First-principles data

formula	system	method	remark	bond length of the Cu–Cu neighbors most stretched under load at peak stress [Å]	radius of the largest void at peak stress, measured to the nearest nucleus [Å]	max. lateral slip, neighbouring atoms, at peak stress [Å]
the Σ99 (771)[1-10] symmetric tilt grain boundary in fcc Cu	pulled along its normal at 0 K with the lateral lattice held, 66-site bicrystal 2.5 Å across at its narrowest with boundaries 12 Å apart, 450 eV cutoff, strain counted from the clean bicrystal's length	r2SCAN	a lower structure of the boundary exists; a rearranged structure's, as it gave way in part first, so it may depend much on the loading steps	4.03	2.1	1.3